First-principles data

r2SCAN+rVV10 run on TMA on Si(110) whose top Si atoms each carry one H, molecularly adsorbed at 0.80 per nm² finished: shortest bond from adsorbate Al to surface H = 2.15 Å